| formula | case | theory | remark | potential energy change ΔE_pot from the resting slab and far-off projectile [eV] |
|---|---|---|---|---|
| Si(100)-(2×1), with one H on each dimer atom | one impact of a neutral 25 eV Ar atom, incident along the normal, aimed at a point 0.1 Å from the middle of the widest gap between the top atoms, on a line that passes 1.91 Å from Si 1.2 Å below the top and 0.15 Å from Si 2.5 Å below the top, slab at 0 K, at the moment of the greatest force on the projectile | PBEsol on r2SCAN geometries | not checked against measurements; one trajectory, not a mean | 12.86 |